First-principles data

silicon substituting for cobalt at the coincidence interface of B20-structure CoSi(001) with titanium (0001), area per antisite 1.15 nm², commensurate at 6:15 surface cells, twist angle of 0°, in-plane strains of 3.4% and -0.5% in Ti by r2SCAN meta-GGA (remark: not checked against measurements; an idealized interface, with no sites tried inside the Ti; the partner has distorted; r2SCAN probably overstates its magnetism; a lower, rearranged form isn't counted; may not be fully relaxed; the host has moments that may be an artifact; the interface was relaxed in a higher electronic state; the conductor would break within itself first) => antisite segregation energy to the free CoSi fracture surface relative to a substitutional site in bulk CoSi (negative if bound) -2.14 eV